Q: What does RPBE give for interstitial nitrogen in cubic Co (cobalt metal) in Fm-3m, #225 (ferromagnetic state, most favorable site, N–Co coordination number 6)?
A: The minimum N-Co distance is 1.87 Å and the distance from N to the nearest ideal Co lattice site is 1.78 Å.